Simulation summary

r2SCAN ΔSCF on r2SCAN+rVV10 geometries gives an O atom (in HO2; bonded to O, and to 2 Hf of the surface) of reacted H2O2 (split into HO2 (on Hf) and H (on O)) on pristine (-111) facet of m-HfO₂ (coverage 0.76 per nm²) (remark: its lab check passed, but had no case like this; other products may be lower; less sure, as electrons probably drifted into a level that the hole pulls down) an O 1s BE (vs. E_vac of the adsorbate-free surface, one-point calibration to experiment) of 537.36 eV, an O 1s chemical shift referenced to the substrate's own O 1s line of 1.88 eV and a final-state term of ΔE_B(O 1s) relative to the substrate peak of 0.53 eV. PBEsol ΔSCF on r2SCAN+rVV10 geometries predicts that a surface O atom (bonded to 2 Al, and to Ge of the adsorbate; 0.1 Å above the adsorbate-free surface's top heavy atom) beside reacted GeCl4 (split into Cl3Ge (on Al and O) and Cl (on Al)) on bare α-Al2O3(0001) (coverage 0.73 per nm²) (remark: its lab check passed, but had no case like this; other products may be lower) has an O 1s BE (vs. E_vac of the adsorbate-free surface, one-point calibration to experiment) of 537.36 eV and an O 1s chemical shift referenced to the substrate's own O 1s line of 1.89 eV.